RuPtCoAl₃ [P4mm] ((001)-plane biaxial strain: -3%) was studied in DFT (PBEsol), where its strain perpendicular to the (001) plane equals 2.879 %. When unstrained TiO2 (brookite, Pbca) is measured, the band gap is 3.2 eV (approximate). brookite titania (uniaxial strain ∥ [100]: +1.5%, transverse dimensions constant) was studied in HSE06 hybrid DFT, where its theoretical smallest direct gap equals 3.763 eV. Within DFT (PBEsol), CrAl [P4/nmm] is found to have a D(E) averaged from about 0.2 eV below to about 0.2 eV above E_F of 0.532 states/eV per atom, a mean Fermi velocity ⟨v_F⟩ of 3.408 10⁵ m/s, a Voigt–Reuss–Hill shear modulus of 107.8 GPa, an isotropic Young's modulus in the Voigt–Reuss–Hill (VRH) scheme of 266.1 GPa, an elastic stiffness coefficient c11 of 308.2 GPa and an elastic stiffness coefficient c12 of 103.2 GPa. Within vdW-DF2, Ni₈AuInSn₂ [P3m1] (under 4 GPa) is found to have an atomic volume of 15 Å³/atom. ScBi2Te4 [R-3m] was studied in r2SCAN+rVV10, where its D(E) averaged from about 0.2 eV below to about 0.2 eV above E_F equals 0.627 states/eV per atom. Within MACE-MPA-0 (machine-learned potential), BaCuGe2 [R-3m] is found to have an atomic volume of 24 Å³/atom. Yb₄SiSe₃ [I4/mmm] was studied in DFT (PBEsol) (remark: doubtful), where its D(E) averaged from about 0.2 eV below to about 0.2 eV above E_F equals 3.685 states/eV per atom. Within PET-OMAD-S (machine-learned potential), Zr₃Bi₂As [Cmcm] is found to have a bulk modulus B of 101 GPa.